Computed values

Within r²SCAN+U, CaMn4O5 (#82) is found to have a bulk elastic modulus of 110 GPa.